Computed values

Within DFT-LDA, SnS (space group Imm2) is found to have an average DOS within approximately ±0.2 eV of the Fermi level of 0.052 states/eV per atom.